* B₄LaMn (space group Pbam): r2SCAN (remark: metallic, and in good metals electrons carry most of the heat) B/G 1.13, longitudinal wave speed cL 7.54 km s⁻¹, transverse wave speed cT 4.80 km s⁻¹, Debye velocity 5.28 km s⁻¹, θ_Debye 706 K, minimum lattice thermal conductivity κ_min 1.9 W m⁻¹ K⁻¹